Calculated properties

Calculations on tetragonal Hg₂SnSiAs₄ (space group I4̄, #82) with r2SCAN+rVV10 yield an area fraction of {001} facets in the Wulff shape of 0.2 %.
Calculations on tetragonal AgHg₂AlTe₄ (space group I4̄2m, #121) (face: (0 0 1)) with r2SCAN yield an area fraction of {001} facets in the Wulff shape of 35 %.
Calculations on Li2HgSnTe4 (space group I-42m) with r2SCAN+rVV10 (remark: with most of the surface rearranged) yield an area fraction of {001} facets in the Wulff shape of 11.2 %.
With r2SCAN, we obtain for SrAu2Se2 (space group I41/amd) (remark: with most of the surface rearranged) an area fraction of {001} facets in the Wulff shape of 10.3 %.
With r2SCAN, we obtain for Hf2Zr8ZnSb5 (space group I422) an area fraction of {001} facets in the Wulff shape of 1.2 %.
With r2SCAN, we obtain for CuAlTe2 (space group I-42d) an area fraction of {001} facets in the Wulff shape of 0.0 %.
With r2SCAN+rVV10, we obtain for tetragonal TiPt₈ (space group I4/mmm, #139) an area fraction of {001} facets in the Wulff shape of 2.4 %.
With r2SCAN, we obtain for trigonal InSn₂Te₃ (space group P3̄m1, #164) (face: (0 0 1)) an area fraction of {001} facets in the Wulff shape of 0.0 %.
With r2SCAN+rVV10, we obtain for tetragonal ZnBeTe₂ (space group P4̄m2, #115) an area fraction of {001} facets in the Wulff shape of 0.0 %.
With r2SCAN, we obtain for In2BiAs (space group I-42d) (face: (0 0 1)) an area fraction of {001} facets in the Wulff shape of 1 %.
Calculations on tetragonal In₂SbP (space group P4̄m2, #115) with r2SCAN+rVV10 yield an area fraction of {001} facets in the Wulff shape of 0.0 %.
With r2SCAN+rVV10, we obtain for tetragonal NaZn₂GaSe₄ (space group I4̄2m, #121) an area fraction of {001} facets in the Wulff shape of 1.2 %.
With r2SCAN+rVV10, we obtain for tetragonal Mg₈Pd (space group I4/mmm, #139) an area fraction of {001} facets in the Wulff shape of 4.1 %.
With r2SCAN+rVV10, we obtain for PbSe2 (space group I4/mcm) an area fraction of {001} facets in the Wulff shape of 1.5 %.
With r2SCAN, we obtain for tetragonal CsAgSn₃ (space group I4mm, #107) (face: (0 0 1)) an area fraction of {001} facets in the Wulff shape of 10.8 %.
Calculations on tetragonal HfTiN₂ (space group P4/mmm, #123) with r2SCAN yield an area fraction of {001} facets in the Wulff shape of 32.5 %.
With r2SCAN+rVV10, we obtain for tetragonal Ga₂BiAs (space group P4̄m2, #115) an area fraction of {001} facets in the Wulff shape of 0.0 %.
With r2SCAN, we obtain for tetragonal EuPd₂Si₂ (space group I4/mmm, #139) an area fraction of {001} facets in the Wulff shape of 0.0 %.
Calculations on tetragonal Ag₂BeSnSe₄ (space group I4̄2m, #121) with r2SCAN+rVV10 yield an area fraction of {001} facets in the Wulff shape of 6.5 %.
With r2SCAN+rVV10, we obtain for tetragonal Ga₄As₃Se (space group I4̄2m, #121) an area fraction of {001} facets in the Wulff shape of 7.8 %.